First-principles data

Q: What does r2SCAN give for Zn4RuSc2 (space group #129)?
A: The states at the Fermi level is 0.12 per eV per atom.